MoLa$_{2}$O$_{6}$ (I4$_{1}$/acd, No. 142) / DFT (r2SCAN) / elastic compliance sum S$_{11}$ + S$_{12}$ at 0 K: 6.30 1/TPa / elastic compliance constant s$_{13}$ at T = 0 K: -2.50 1/TPa / elastic compliance constant s$_{33}$ at T = 0 K: 7.31 1/TPa